Within r²SCAN, TlZnAsO4 (P21) is found to have an atomic volume of 16.1 A^3/atom.
Within r²SCAN, Ag3US4 (P2/c) is found to have an electron density-of-states effective mass of 8.7 m_0, an effective DOS N$_{c}$ (T = 300 K) of 6.5e+20 cm^-3, a CB1–CB2 separation within the CBM spin channel of 0.00 eV, an effective mass of a hole (m*$_{h}$) of 0.57 m_0, a valence band DOS mass of 1.9 m_0 and an effective density of states for holes at room temperature of 6.5e+19 cm^-3.
Within r²SCAN+rVV10, RbSnGeTe$_{3}$ (Cmcm, No. 63) is found to have a product of resistivity and electron mean free path along the least favourable axis of 973 ×10⁻¹⁶ Ω m².
Np-237 Moessbauer spectrometry of sodium silver neptunium sulfide (Na$_{2}$Ag$_{2}$NpS$_{4}$) (C2/m, No. 12) was studied in r²SCAN, where its isomeric shift of Np referred to NpAl$_{2}$ equals 0.00 mm/s.
Within r²SCAN, Ca2AgGeSi2 (Fmmm) is found to have an imaginary part of the dielectric constant due to interband transitions at 0.5 eV of 8.0, an imaginary part of the dielectric constant due to interband transitions at 0.75 eV of 11, an imaginary part of the dielectric constant due to interband transitions at 1 eV of 19, an imaginary part of the dielectric constant due to interband transitions at 1.25 eV of 13, an imaginary part of the dielectric constant due to interband transitions at 1.5 eV of 9.1 and an imaginary part of the dielectric constant due to interband transitions at 2 eV of 13.
intermetallic Ba$_{8}$AuGa$_{2}$ (C2/m, No. 12) was studied in r²SCAN (remark: metallic, and in good metals electrons carry most of the heat), where its bulk-to-shear modulus ratio equals 1.87, its compressional wave velocity equals 2.27 km/s, its S-wave velocity V$_{S}$ equals 1.27 km/s, its Debye-averaged speed of sound equals 1.41 km/s, its Debye temperature T$_{D}$ equals 120 K and its minimum phonon thermal conductivity equals 0.22 W/m-K.
Within r²SCAN+rVV10, La4CoSb2 (I4/mmm) is found to have a mean La Bader volume of 25.2 Å³, a mean Co Bader volume of 19.2 Å³ and a mean Sb Bader volume of 47.4 Å³.
Within r²SCAN, scandium iron boride (ScFe$_{4}$B) (P6/mmm, No. 191) is found to have a shear modulus G of 90.3 GPa, a Young's modulus (Y) of 229 GPa, a Poisson's ratio σ of 0.27, a calculated density of 6.26 g/cc, a hydrostatic bulk modulus of 162 GPa and a universal anisotropy index (5G_V/G$_{R}$ + K$_{V}$/K$_{R}$ − 6) of 0.03.
cesium lead zirconium oxide (Cs$_{2}$PbZrO$_{4}$) (Pmmn, No. 59) was studied in r²SCAN, where its energy above hull (E$_{hull}$) equals 78 meV atom⁻¹, its cohesive energy equals 4.89 eV atom⁻¹, its calculated density equals 5.56 g/cc and its energy of formation including the spin-orbit interaction equals -2.204 eV atom⁻¹.
Within r²SCAN, indium aluminum fluoride (InAlF$_{6}$) (R$\bar{3}$, No. 148) is found to have a C11 of 69.9 GPa, a C12 of -21.0 GPa, a C13 of 28.4 GPa, a C33 of 109 GPa, a C44 of 61.5 GPa and a C14 of -28.4 GPa.
lead mercury technetium oxide (PbHgTc$_{2}$O$_{8}$) (R$\bar{3}$m, No. 166) was studied in HSE06, where its calculated VBM–CBM gap equals 1.35 eV.
Within r²SCAN, cesium indium fluoride (CsIn$_{3}$F$_{10}$) (Pmma, No. 51) is found to have a Cs 5p orbital occupancy per atom of 5.9, a band center ε_5p − E$_{VBM}$ of occupied Cs states of -4.01 eV, an In 5s orbital occupancy per atom of 0.4, a band center ε_5s − E$_{VBM}$ of occupied In states of -4.39 eV, an In 5p orbital occupancy per atom of 0.5 and a band center ε_5p − E$_{VBM}$ of occupied In states of -2.65 eV.
Within r²SCAN+rVV10 shifted to the HSE06 gap, Hg(NO$_{3}$)I (Pnma, No. 62) is found to have a threshold energy for direct absorption of 1 per micrometer of 3.88 eV, a calculated offset of the absorption onset above the band gap of 0.26 eV, a threshold energy for direct absorption of 10 per micrometer of 4.51 eV, a direct optical absorption coefficient α at λ = 589 nm of 0.00 per μm and an ideal solar cell efficiency for a 0.5 μm thick absorber with direct absorption only of 0.3 %.
C$_{12}$H$_{7}$FO$_{3}$ (P$\bar{1}$, No. 2) was studied in HSE06, where its calculated VBM–CBM gap equals 3.44 eV.
Within r²SCAN+rVV10, intermetallic Ca$_{6}$AuBi$_{5}$ (Cmmm, No. 65) is found to have a 450 nm reflectance of 38 %, a 550 nm reflectance of 54 %, a 633 nm reflectance of 59 % and a 650 nm reflectance of 61 %.
intermetallic Ca$_{12}$PtZn$_{6}$ (Im$\bar{3}$, No. 204) was studied in r²SCAN, where its nearest-neighbour Zn–Zn distance equals 2.53 angstrom, its Ca–Zn nearest-neighbor distance equals 2.98 angstrom and its Ca–Pt nearest-neighbor distance equals 3.50 angstrom.